Formula & Symmetry & Method & Volume [Å³ per atom] \\
\hline
Ta6Pt7 & R-3m & PBEsol & 16.3 \\